Simulation summary

We ran DFT-PBE on ZnFe2Se4 (Fd-3m) (no spin) and found that its cell parameter a is 10.18 angstrom, its ρ is 6.212 g/cm³ and its mean nearest-neighbour distance is 2.415 angstrom.